Simulation summary

Q: What does hybrid DFT (HSE06) give for a germanium-for-arsenic substitution (Ge_As) (next to 1 Al and 3 Ga) in Al5As3GaSb3 (P3m1) (on 1 of 12 sublattice sites)?
A: The substitution energy is 1.54 eV.

Task: estimate the PET-OMat-S+D3(BJ) (machine-learned potential) result for GaAl4N5 (I-4).
Answer: bulk modulus 195 GPa